Computed values

| Formula | Space group | Case | Functional | Result |
|---|---|---|---|---|
| B4Cr | Pnnm, no. 58 | - | DFT (PBEsol) | density of states within about 0.4 eV of the Fermi level 0.117 states/eV per atom |
| BaO3Zr | I4/mcm, no. 140 | N dopant on an O site (NO) (site 2 of 2), doped with 16.7% nitrogen | DFT (PBEsol) | lattice constant a 5.980 Å; lattice constant c 8.362 Å; mean distance from the doped site to its 2 nearest neighbours 2.173 Å; change in volume per atom 2.128 % |
| CoRhAg2Cu4 | P4/nmm | - | PET-OMat-S (machine-learned potential) | volume 13.6 Å³ per atom |
| Al2As2GaP | P3m1, no. 156 | neutral vacant As site (VAs) (next to 1 Al and 3 Ga), 24-atom simulation cell | DFT (PBEsol) | mean outward shift of the defect site's first shell of neighbours -0.177 Å; largest shift of a host atom 0.447 Å |